Compound  Symmetry  Case  Theory  Remark  ΔE_sub [eV]
Mg3Si2  P4/mbm  Al substituting for Si, 1 in 16  AM05  doubtful: it includes the strain energy of another functional's geometry  0.51
stannite-type SnHgCu₂Te₄  -  Ca_Cu defect, 1-in-8 replacement  HSE06 hybrid DFT  doubtful: it includes the strain energy of another functional's geometry  -1.50
corundum-type In2O3  R-3c  Pd substituting for In, 1 in 12  SevenNet-0 (machine-learned potential)  -  3.72
zinc blende ZnS  -  Mn_Zn defect, 1-in-16 replacement  TM  doubtful: it includes the strain energy of another functional's geometry  0.40
GaPdLa  P31m  In_Ga defect, 1-in-9 replacement  PET-OMAD-S (machine-learned potential)  -  0.18
Pd13Te3  Fd-3m  Cu substituting for Pd (next to 1 Te), 1 in 26  vdW-DF2  doubtful: it includes the strain energy of another functional's geometry  0.19
Cu₃PSSe₃  Cm  Te_Se defect (site 1 of 2), 1-in-12 replacement  HSE06 hybrid DFT  -  0.48
RuMgCa₂O₆  C2/m  Li_Mg defect, 1-in-4 replacement  r2SCAN meta-GGA  -  3.08
As₂O₃  C2  Sn_As defect, 1-in-12 replacement  HSE06+D3(BJ)  -  0.91
In3AlAsSb3  Amm2  Ge substituting for As, 1 in 4  r²SCAN+D3(BJ)  -  1.23
Cs3MnO3  P1  Sr substituting for Cs (5-fold site), 1 in 12  DFT (PBEsol)  doubtful: it includes the strain energy of another functional's geometry  -0.68
Mg₂BaS₃  Immm  Te_S defect (6-fold site), 1-in-27 replacement  BEEF-vdW  doubtful: it includes the strain energy of another functional's geometry  1.53
InZnAuBa  R3m  Ge_In defect, 1-in-8 replacement  DFT (PBEsol)  -  0.08
NbTiSi₂As₂  P4mm  Mn_Ti defect, 1-in-4 replacement  PET-OMat-S (machine-learned potential)  -  1.74
Sn₂Zn  I4/mcm  Ga_Zn defect, 1-in-8 replacement  PET-OMAD-S (machine-learned potential)  doubtful: it relaxed to a cell whose proportions differ from the given one's by over 8%  0.02
Al₄Ga₃CuBa₂  C222  Si_Ga defect (5-fold site), 1-in-9 replacement  HSE06 hybrid DFT  -  0.22
MgLaNi2As2  C2/m  Cd substituting for Mg, 1 in 4  DFT (PBEsol)  -  1.27
PbTe₂  I4/mcm  Br_Te defect, 1-in-16 replacement  HSE06 hybrid DFT  doubtful: it includes the strain energy of another functional's geometry  -0.19
NaICl₂  P6₃/mmc  Se_I defect, 1-in-8 replacement  DFT (PBEsol)  -  1.45
MoCs₂Br₆  Fm3̄m  Se_Br defect, 1-in-24 replacement  DFT (PBEsol)  -  1.02
CuTa₂S₄  P3m1  C_S defect (site 4 of 4), 1-in-16 replacement  DFT-LDA  doubtful: it includes the strain energy of another functional's geometry  4.44
Mg4Pd5Cu  P4/mmm  Ag substituting for Pd (next to 4 Cu, 4 Mg and 6 Pd), 1 in 20  r2SCAN meta-GGA  -  0.82
PtLa₄SeS₂  P2/m  N_S defect (site 1 of 2), 1-in-8 replacement  r2SCAN meta-GGA  doubtful  2.37
ordered HgS₀.₂₅Te₀.₇₅  P4̄m2  Ag_Hg defect (next to 4 Te), 1-in-16 replacement  PET-OMat-S (machine-learned potential)  -  0.24